First-principles data

Task: estimate the RPBE result for W substituting for Al at the Σ3 (111)[1-10] symmetric tilt grain boundary in CsCl-type IrAl (one solute atom per 0.62 nm²) (remark: not checked against measurements).
Answer: ΔE_seg for the lowest-energy segregation site, bulk IrAl substitutional reference (negative = attractive) -2.54 eV